First-principles data

1. glassy AlHfLaOx (Al:Hf:La = 38:36:26): r²SCAN+rVV10 (remark: a learned potential made the glass) Cahill minimum lattice thermal conductivity at 300 K 0.92 W/(m K), Cahill–Pohl κ_min(T → ∞) 1.0 W/(m K), longitudinal sound velocity 5.05 km s⁻¹, transverse sound velocity 2.63 km s⁻¹
2. glassy TaNbLaOx (Ta:Nb:La = 62:24:14): r²SCAN+rVV10 (remark: a learned potential made the glass) high-frequency dielectric constant 4.26, static dielectric constant (electronic + ionic) 21.7
3. glassy tin indium oxide (Sn₀.₅₉In₀.₄₁O₁.₇₉₅): r²SCAN+rVV10 (remark: a learned potential made the glass; this method failed its lab check; its conductivities tend to be low) 600 K thermal conductivity by the Allen-Feldman (AF) method 0.895 W/(m K)
4. glassy Ge–Te–S (30 at.% Ge, 21 at.% Te and 49 at.% S): r²SCAN+rVV10 (remark: a learned potential made the glass) mean Born effective charge of germanium 2.48 e, mean Born effective charge of sulfur -1.49 e, mean Born effective charge of tellurium -0.12 e